- NbTaO5 (P2/m, #10), substitutional W on the Nb site (WNb), substitution level 1/4: PET-OMAD-S (machine-learned potential) substitution energy 1.82 eV
- AcH2 (actinium dihydride) (Fm-3m, #225), (111) slab, 13.5 Å thick: LDA+SOC surface energy 0.74 J m⁻²
- Na2Te (sodium telluride) (Pnma, #62), (010) slab, 9.6 Å thick: DFT-PBEsol conduction band minimum below the vacuum level 2.60 eV
- Cu2CeGe2 (I4/mmm, #139): MACE-MPA-0 (machine-learned potential) cell volume per atom 17.7 Å3/atom
- Sb4SSe2Te3 (Cm, #8), isolated sheet, thickness of 3 layers: PBE+D3(BJ) (remark: doubtful) work function Φ 4.19 eV
- B1 aluminum nitride(110) slab, 10.0 Å thick: DFT-PBE conduction band minimum below the vacuum level 3.43 eV [measured: AlN (phase not stated): electron affinity = 1.9 eV (clean surface, approximate)]
- TiV4Si3 (I4/mcm), (101) surface, 8.5 Å film: DFT-r2SCAN work function Φ 4.25 eV
- Al6NiPt3 (P3m1, #156): DFT-PBEsol a-axis lattice constant 4.156 Å, lattice parameter c 10.24 Å